strontium vanadium oxide (SrV$_2$O$_6$) in C2/m, (110)-oriented surface, 6.7 Å film; HSE06 (remark: doubtful: the cells may differ in a second way, such as a distortion that only some of them made, so their differences needn't come from the stated change); computed band gap: 4.11 eV
In2MnHf2S6 in C2/m; LAK; largest spin moment on one atom: 4.403 μB
tantalum tungsten germanide (TaWGe) in P$\bar{6}$2m; r²SCAN; energy of formation: -0.16 eV/atom
zirconium platinum silicide (ZrPtSi) in P6$_3$mc; PET-MAD-S 1.6 (machine-learned potential); shear modulus (Hill average): 79.75 GPa; Young's modulus (Hill average): 207.2 GPa; elastic constant C11: 287.0 GPa; elastic constant C12: 145.4 GPa; elastic constant C13: 121.9 GPa; elastic constant C33: 215.7 GPa